We ran PBEsol on Na2O6IBr (Cm) and found that its mean distance d_avg of the 12 nearest atoms from the Na site is 3.182 angstrom.